| Compound | Space group | Case | Functional | Result |
|---|---|---|---|---|
| AlF3 | - | recoiling F atom, α-AlF3 structure, bonded to 2 Al, 176-atom cell at 0 K, kicked along [0.76 0.24 -1 0.91], 28° from pointing at a bonded neighbour, on a line that passes 0.7 Å from the F atom 5.0 Å ahead, one trajectory after a recoil of 46.9 eV | r²SCAN molecular dynamics | kinetic energy of the primary knock-on atom at 30.23 fs 4.85 eV; kinetic energy of the primary knock-on atom at 45.3 fs 1.84 eV; kinetic energy of the primary knock-on atom at 68.39 fs 0.07 eV; kinetic energy of the primary knock-on atom at 101.51 fs 0.62 eV; kinetic energy of the primary knock-on atom at 152.03 fs 0.03 eV; kinetic energy of the primary knock-on atom at 228.01 fs 0.22 eV |
| indium gallium arsenide (InGaAs2) | - | recoiling Ga atom, ZB with CuAu ordering, 4 As nearest neighbours, 144-atom cell, 0 K, PKA direction ~3° off [100], 51° off the nearest-neighbour bond, straight-line miss distance 1.9 Å at the As atom 4.5 Å ahead, single run at 17.2 eV | r²SCAN molecular dynamics | kinetic energy of the primary knock-on atom at 58.63 fs 8.46 eV; kinetic energy of the primary knock-on atom at 87.43 fs 0.68 eV; kinetic energy of the primary knock-on atom at 130.37 fs 0.08 eV; kinetic energy of the primary knock-on atom at 193.68 fs 0.01 eV; kinetic energy of the primary knock-on atom at 291.18 fs 0.22 eV; kinetic energy of the primary knock-on atom at 440.26 fs 0.06 eV |
| molybdenum disulfide | - | recoiling S atom, 2H, 3-fold Mo-coordinated PKA, 150 atoms, T = 0 K, r2SCAN+rVV10 lattice constants, PKA direction [0.8 -1 0.2 -0.14] at 60° to a bond, impact parameter 1.4 Å on the S atom 2.8 Å ahead, one run, E_PKA = 13.1 eV | r²SCAN molecular dynamics | kinetic energy of the primary knock-on atom at 3.82 fs 12.47 eV; kinetic energy of the primary knock-on atom at 5.12 fs 12.03 eV; kinetic energy of the primary knock-on atom at 7.79 fs 10.93 eV; kinetic energy of the primary knock-on atom at 12.08 fs 9.04 eV; kinetic energy of the primary knock-on atom at 18.51 fs 6.94 eV; kinetic energy of the primary knock-on atom at 27.61 fs 5.60 eV |
| disilicon dinitride oxide | - | recoiling Si atom, sinoite structure, axes c < b < a, bonded to 3 N and 1 O, 200-atom cell at 0 K, recoil about 3° off [001] and 12° from pointing at a bonded neighbour, passing 0.2 Å from the Si atom 4.8 Å ahead, single trajectory at 22.6 eV | r²SCAN molecular dynamics | kinetic energy of the primary knock-on atom at 37 fs 0.80 eV; kinetic energy of the primary knock-on atom at 56.86 fs 0.65 eV; kinetic energy of the primary knock-on atom at 84.09 fs 0.01 eV; kinetic energy of the primary knock-on atom at 122.68 fs 0.16 eV; kinetic energy of the primary knock-on atom at 185.84 fs 0.18 eV |
| boron nitride | - | recoiling B atom, hexagonal BN structure, atom with 3 N neighbours, 192 atoms at 0 K, lattice from r2SCAN+rVV10, recoil direction [1 -0.49 -0.51 -0.02] (31° from a bond), passing 0.1 Å from the B atom 2.5 Å along the path, one run with a 67.5 eV recoil | r²SCAN molecular dynamics | kinetic energy of the primary knock-on atom at 258.15 fs 0.11 eV |
| AlSb | F-43m | recoiling Al atom, bonded to 4 Sb, 144-atom cell at 0 K, kicked along [-1 1 0.2], 43° from pointing at a bonded neighbour, on a line that passes 0.6 Å from the Al atom 4.3 Å ahead, one trajectory after a recoil of 9.95 eV | r²SCAN molecular dynamics | kinetic energy of the primary knock-on atom at 3.98 fs 9.53 eV; kinetic energy of the primary knock-on atom at 5.35 fs 9.22 eV; kinetic energy of the primary knock-on atom at 8.15 fs 8.36 eV; kinetic energy of the primary knock-on atom at 11.1 fs 7.34 eV; kinetic energy of the primary knock-on atom at 15.92 fs 6.18 eV; kinetic energy of the primary knock-on atom at 24.42 fs 6.24 eV |